Simulation summary

Formula & Space group & Case & Functional & Result \\
\hline
Mg₂Pt (110) & No. 140 & - & r2SCAN & WF 3.5 eV \\
Mn₂Fe₇ & No. 164 & - & r2SCAN & mean atomic volume 13 Å3/atom \\
Bi₂NiO₆ & No. 136 & start: HSE06 & G0W0 from HSE06 & G₀W₀(HSE06) fundamental gap 0.67 eV; smallest direct QP gap between same-spin bands from one-shot GW on HSE06 0.7 eV; energy separation between spin-up and spin-down conduction band minima from one-shot GW on HSE06 0.00 eV; VBM exchange splitting ΔE_ex (G₀W₀/HSE06) 0.00 eV \\
CuZn₂InSe₄ & No. 8 & - & r2SCAN & bulk modulus 62 GPa \\